Calculated properties

compound; symmetry; method; density of states within about 0.2 eV of the Fermi energy [states/eV per atom]
GaMg6Zn; Pm-3; N12-SX; 0.266